With HSE06, we obtain for Ag3K2RbC6 [C2/m, monoclinic] a theoretical band gap E_g of 3.55 eV.

Calculations on Ge6SiC [P3m1, trigonal] with HSE06 (remark: doubtful: it includes the strain energy of another functional's geometry) yield a formation energy per atom of 0.36 eV/atom.

Calculations on Ti2Ru [P-3m1] with revTPSS (remark: doubtful: it includes the strain energy of another functional's geometry) yield a formation energy per atom of -0.45 eV/atom.

Calculations on BaScSiF [P4/nmm] with LDA yield a conduction-band effective mass of 2.25 m₀.

With MACE-MPA-0 (machine-learned potential), we obtain for Ca2Pd2Zn [Immm] a bulk modulus K of 57 GPa.

With PBEsol, we obtain for LuYO3 [Pnma, orthorhombic] (+1.5% (100) biaxial strain) a conduction-band effective mass of 0.44 m₀.

Calculations on Ga2Cu4AgLiS8 [Amm2, orthorhombic] (+1% (010) biaxial strain) with PBEsol yield a V/N of 18.6 Å³/atom.

Calculations on Ca8Pt [Fm-3m] with PET-OMat-S (machine-learned potential) yield a VRH shear modulus G of 9.44 GPa, a VRH Young's modulus of 24.33 GPa, a c11 of 27.65 GPa, a c12 of 14.88 GPa, a c44 of 12.27 GPa and a ν (Hill average) of 0.288.

Calculations on Sb2Te3 [R-3m] (+1.5% biaxial strain in the (10-10) plane) with LDA yield a density of states N(E) averaged over approximately E_F ± 0.2 eV of 0.276 states/eV per atom.

Calculations on LiNbO3-type magnesium titanium trioxide (+0.75% strain applied along the [1-100] axis) with HSE06+BSE yield an electron–hole binding energy of the lowest direct excitonic state of 0.908 eV, a lowest optically allowed excitonic transition energy of 4.552 eV and an index of refraction n at a wavelength of 589 nm accounting for electron-hole attraction of 2.290. Experiment gives unstrained MgTiO3 (geikielite (hexagonal), R-3) a refractive index of 2.19 (mean index).

With r2SCAN, we obtain for GaNb4C2P [P-6m2, hexagonal] (P = 3 GPa) a V/N of 13.9 Å³/atom.

With MACE-MPA-0 (machine-learned potential), we obtain for IrRuSc2 [Fm-3m, cubic] a V/N of 16.6 Å³/atom.

With HSE06, we obtain for Ga2Co2Yb [I4/mmm, tetragonal] a theoretical band gap E_g of 0.00 eV.

With r2SCAN, we obtain for Ag2Ni [P-3m1] a mass per unit volume of 10.12 g/cm3, a mean nearest-neighbour distance of 2.669 Å, a cell length a of 2.783 Å, a cell length c of 6.715 Å and a mean distance between the silver site and the 12 closest atoms of 2.791 Å.

With HSE06+D3, we obtain for CHBr3 [P63, hexagonal] (P = 8 GPa) a V/N of 17.6 Å³/atom.

Calculations on PbCuSr [P63/mmc, hexagonal] with HSEsol (remark: doubtful: it relaxed to a cell whose proportions differ from the given one's by over 8%) yield a theoretical band gap E_g of 0.00 eV.